DFT results

We ran transition-state theory on HSE06-D3(BJ)//r²SCAN+rVV10 on the reaction HfCp(NMe2)3 → Hf(C5H5)(NMe2)2* + NMe2* (opening one of the surface's Si-O bonds; HfCp(NMe2)3 = (cyclopentadienyl)tris(dimethylamido)hafnium) on a-SiO₂ substrate with 4.1 Si-CH₃ sites per square nanometre (lateral cell area 1.45 nm², under 10 Pa of gas) (remark: r2SCAN+rVV10 missed its lab check on sticking probabilities; an unconfirmed saddle; may include the release of crowding strain; one patch of a glass that a learned potential made; the slab may have a lower form; with estimated vibrations) and found that its Arrhenius activation energy of the surface reaction starting from the adsorbed state at 250 °C is 1.23 eV, its log10 of the first-order rate constant for reaction of the adsorbed species, in s⁻¹, at 250 °C is 0.2, its log10 kr (reverse reaction, kr in s⁻¹) at 250 °C is 5.2 and its log10(forward TOF / s⁻¹) at 250 °C, without the back reaction is -6.9.